DFT results

1. Pt3Se4Te2 [P3m1, #156], -0.8% [11-20] uniaxial strain: LDA density of states N(E) averaged over approximately E_F ± 0.2 eV 0.333 states/eV per atom
2. V3Ge2Sn [Imm2, #44]: r2SCAN (remark: doubtful) frequency of the lowest Γ-point optical mode (negative values denote imaginary frequencies) -28.84 1/cm